SevenNet-l3i5 (machine-learned potential) run on SnSiO4 [C2221], (110) surface, 5.1 Å film finished: γ_surf = 0.3 J m⁻²
rVV10 run on CoPdPtNi [#6] finished: calculated energy band gap = 0.0 eV
PBEsol run on α-lead(II) fluoride(010), 7.7 Å slab finished: γ_surf = 0.2 J m⁻²
PBEsol run on cubic vacancy-ordered double perovskite rubidium hexaiodostannate finished: volumetric mass density = 4.640 g cm⁻³, average nearest-neighbor distance = 3.130 angstrom, lattice parameter along the a axis = 11.46 angstrom, average nearest-neighbor distance around Rb (CN = 12) = 4.051 angstrom [measured: a = 11.6 Å (K2PtCl6 type)]
PBE run on Sn2GeSi3N8 [#6] finished: average nearest-neighbor distance around Sn (CN = 4) = 2.020 angstrom
AM05 run on CoRu2Al3 [#164] (remark: doubtful) finished: DOS within ~0.4 eV of E_F = 0.619 states/eV per atom
PBE run on GeSc2Te4 [I-4m2] finished: lattice parameter along the a axis = 5.920 angstrom, lattice parameter c = 11.76 angstrom
RPBE+D3 run on ilmenite-type lithium metaarsenate, Sn dopant on an As site, 1 in every 8 substituted (remark: doubtful: it includes the strain energy of another functional's geometry) finished: ΔE_sub = 1.3 eV
PBE+D3(BJ) run on HfTeS2 [#11], 2D form, 1-layer-thick film finished: average nearest-neighbor distance = 2.577 angstrom, vertical height h between the lowest and highest atoms = 6.630 angstrom
PBE run on Ti3Pt2NiGe3 [I-4m2] finished: bulk elastic modulus = 148 GPa
PBEsol run on BaSrNb2O6 [#225], neutral vacancy on the Nb sublattice, supercell of 30 atoms finished: DOS within ~0.4 eV of E_F = 0.074 states/eV per atom
HSE06 run on rock-salt CaSe [Fm-3m], (110) surface, 8.4 Å film finished: calculated energy band gap = 2.9 eV [measured: bulk CaSe (NaCl type, Fm-3m): band gap 3.85 eV (single crystal, 2 K, indirect, X conduction band to Gamma valence band)]